First-principles data

compound; symmetry; system; functional; result
Co1 Fe1 Si1; P-3m1; transition: Curie; r2SCAN linear response; "mean-field Curie temperature by linear response 1565 K; Curie-Weiss temperature by linear response 1274 K; magnon bandwidth by linear response 914 meV; spin-wave stiffness by linear response 535 meV Å²"
Co3 Pd1; P63/mmc; transition: Curie; r2SCAN linear response; "mean-field Curie temperature by linear response 2555 K; Curie-Weiss temperature by linear response 2555 K"